- Sc2Ir5SiB2 (P4/mbm): DFT (r2SCAN) shear modulus 136 GPa, Young modulus 349 GPa
- CrInF₆ (R-3, no. 148): DFT (r2SCAN) formation energy -3.0 eV/atom
- Tc₃GaCu₃YO₁₂ (R-3, no. 148): r2SCAN+U crystal density 6.65 g/cm3, E_hull (compound itself excluded from the hull) 29 meV atom⁻¹
- WCu₆O₆F₆ (3-1-21) (R-3, no. 148): DFT (r2SCAN) (remark: perhaps lowered by a distortion) surface energy σ 0.4 J m⁻²
- P₁₂O₂₅ (Pmn2₁, no. 31): r2SCAN+rVV10 net magnetic moment μ 0.0 μB/atom
- AlInCu₂Se₂S₂ (P1, no. 1): DFT (r2SCAN) bulk elastic modulus 73 GPa
- NiCuF₈ (C2/m, no. 12): DFT (r2SCAN) bulk elastic modulus 29 GPa
- TiRu2P3 (Pmn21): r2SCAN+rVV10 theoretical band-gap energy 0.0 eV
- Ni₉N (Cmmm, no. 65): DFT (r2SCAN) crystal density 7.91 g/cm3, E_hull (compound itself excluded from the hull) 50 meV atom⁻¹, atomization energy per atom 4.62 eV/atom, DOS(EF) 1.03 per eV per atom
- BaFe2TeO6 (Cmc21): DFT (r2SCAN) volume 14 Å³ per atom
- Y3GeTaCl5 (P21/m): r2SCAN+rVV10 formation energy -2.0 eV/atom
- Pt₄Ta₃C (R-3m, no. 166): DFT (r2SCAN) crystal density 18.35 g/cm3, E_hull (compound itself excluded from the hull) 315 meV atom⁻¹, atomization energy per atom 7.24 eV/atom, DOS(EF) 0.75 per eV per atom
- AlLaSi (I4₁md, no. 109): DFT (r2SCAN) volume 23 Å³ per atom
- Na₂₁CaZr₁₂O₃₇N (Cm, no. 8): hybrid DFT (HSE06) volume 13 Å³ per atom
- In₃Pd₂Co₄Sc₃ (114) (I4/mmm, no. 139): DFT (r2SCAN) surface energy σ 1.6 J m⁻²
- AlHgSiSb₃ (Pm, no. 6): r2SCAN+rVV10 volume 28 Å³ per atom
- Ni₂Mn (I4/mmm, no. 139), compare: mixture: RPBE against the same mixture relaxed again energy above the competing-phase mixture (RPBE) 47 meV atom⁻¹
- ZnO (P4₂/mcm, no. 132): DFT (r2SCAN) net magnetic moment μ 0.0 μB/atom; vs experimental value: ZnO (P63mc): saturation moment per atom 0.0045 μB (298 K, defect-induced magnetism, 480 nm thick film, maximum versus thickness; bulk is diamagnetic, SQUID magnetometry)
- Ge₃ReO₈ (011) (Pmn2₁, no. 31): DFT (r2SCAN) (remark: perhaps lowered by a distortion) surface energy σ 1.3 J m⁻²
- Ru₃Ge₇ (321) (Im-3m, no. 229): DFT (r2SCAN) surface energy σ 1.3 J m⁻²
- Al₂Be₃C₃ (0001) (R-3m, no. 166): DFT (r2SCAN) surface energy σ 1.1 J m⁻²
- CrAl₂Te₄ (P-3m1, no. 164): DFT (r2SCAN) (remark: the magnetic order is undecided) highest magnetic moment on any atom 3.75 μ_B, μ0M 0.21 T, abs(P(EF)) 94 %, ferromagnetic stabilization energy relative to the lowest competing magnetic order 1.1 meV per magnetic atom
- Zr₉C (C2/m, no. 12): DFT (r2SCAN) crystal density 6.45 g/cm3, E_hull (compound itself excluded from the hull) 28 meV atom⁻¹, atomization energy per atom 6.08 eV/atom, DOS(EF) 0.74 per eV per atom
- Ni₃Cu₂S₄ (P2₁/c, no. 14): r2SCAN+rVV10 formation energy -0.3 eV/atom